Q: What does r2SCAN+rVV10 give for tetragonal MgF2(100) on top of tetragonal RuO2(100) (remark: this method missed its lab check)?
A: The film's out-of-plane static permittivity is 5.33.